Formula  Symmetry  Case  Functional  Computed bandgap [eV]
Si₁₁Sn  Cm  at 4 GPa  GGA-PBE  0.00